DFT results

r2SCAN+SOC gives neutral v$_{Pt}$ (next to 4 Ga and 8 Pt) in GaPt$_{6}$Nb (space group P4/mmm) (32-atom supercell) a density of states within about 0.4 eV of the Fermi energy of 0.410 states/eV per atom. rSCAN predicts that AlIrMnNb (space group F$\bar{4}$3m) (remark: doubtful: the average over energy may be far from the value at the Fermi level itself, and can even change the other way) has a density of states within about 0.4 eV of the Fermi energy of 0.160 states/eV per atom.